{"formula": "(110) Ga2AlN3 surface", "sg": "C2221, No. 20", "case": "4.2 Å thick", "xc": "LDA", "remark": "doubtful", "WF [eV]": 5.8}
{"formula": "HfRuNiSi2", "sg": "I-4m2", "case": "(100) surface, 5.7 Å film", "xc": "HSE06", "calculated energy gap [eV]": 0.0}